methylated a-SiO$_2$ (SiOCH model) with 2.8 Si-CH$_3$ and 1.4 OH per nm², reaction O-H* + MoO2Cl2 → O-MoO2Cl* + HCl at a full inhibitor layer of (dimethylamino)trimethylsilane (bound by SiMe3(NMe2) + H* → SiC3H9* + C2H7N; 0.7 per nm²), in-plane cell area 1.45 nm², pressure of the gas 10 Pa
functional: transition-state theory on r2SCAN+rVV10
remark: not checked against measurements; one patch of a glass that a learned potential made; the slab may have a lower form; with estimated vibrations
log10(net TOF / s⁻¹) at 250 °C, without competing reactions: -5.9
log10(net TOF / s⁻¹) at 400 °C, without competing reactions: -4.6
log10(net TOF / s⁻¹) at 550 °C, without competing reactions: -3.8

hydroxylated α-Al2O3(0001), with 15.3 bridging OH per nm², after adsorbing 5.8 HCl per nm², 1.37 nm² cell
functional: r2SCAN+rVV10
change in the vacuum level from the unmodified surface, with potentials aligned deep in the slab: 3.33 eV

anatase TiO2 with 2 Al for Ti and 1 O vacancy in 16 formula units, lowest arrangement found, stress-free, space group P2/m, the ideal anatase cell's axes a ≤ b, single domain at 0 K and fixed strain
functional: r2SCAN+rVV10 with PBEsol's Born charges and ε∞
remark: this method missed its lab check; its symmetry isn't settled
average static dielectric constant: 36.2
ε$_s$ along a: 35.5
static dielectric constant along b: 50.7
static dielectric constant along c: 22.5

gas-phase dissociative electron attachment e⁻ + InMe(tBu) → In(tBu) + CH3⁻
functional: B2GP-PLYP-D3(BJ)//ωB97X-D3(BJ)
remark: not checked against measurements
0 K thermochemical threshold energy: 1.11 eV

Ni$_2$Si (dinickel silicide) (No. 62), Ni-rich by 0.2 at.%
functional: PBEsol + dilute-defect thermodynamics
remark: the same calculation in r2SCAN missed its lab check on diffusion in compounds; a lower path may exist
effective activation energy for divacancy-mediated diffusion along the b axis at 300 °C (formation + migration): 2.72 eV

the reaction MoO(NH3)Cl3* → MoO(NH2)Cl3* + H* on Mo/N-terminated β-Mo2N(001)
functional: optB88-vdW//rev-vdW-DF2
remark: this method puts whole depositions too far uphill
ΔE$_r$ (each adsorbed species calculated separately): -0.12 eV

rutile stannic oxide (No. 136), Nb–vacancy defect pair (NbSn–VSn), charge -3, atom: O with 1 Nb at 1.82 Å and 1 Sn at 2.00 Å, 1.8 Å from the defect
functional: r²SCAN
ground-state partial charge on oxygen from Bader analysis: -1.11 e
O Bader charge variation ΔQ with respect to the perfect lattice: 0.18 e

clean TiN(100), ordered monolayer of the carboxylic acid C13H26O2 (R-COOH → RCOO* + ½ H2, R = dodecyl), grafting density 4.48 molecules/nm², 2 per simulation cell
functional: BEEF-vdW on rev-vdW-DF2 geometries
remark: this kind of calculation missed its lab check; such changes were mostly too negative
change in work function after coating (Δφ): 0.23 eV